Calculated properties

Compound, Symmetry, System, Method, Result
Nb₅₄C, "P4/mmm, #123", spin polarization neglected, r²SCAN, ρ_calc 8.50 g/cm³; cohesive energy (E_coh) 6.44 eV atom⁻¹; N(EF) 1.372 per eV per atom
Ag₂Mg₉Ba, "I4₁/amd, #141", (001) face, r²SCAN, surface energy σ 0.80 J m⁻²
Sn₂RhCa, "Cmcm, #63", -, r²SCAN, bulk elastic modulus 75 GPa
Al₃ZnZr₂, "R-3m, #166", (10-11) face, "RPA, on RPBE's structures", CO adsorption energy (RPA) -1.99 eV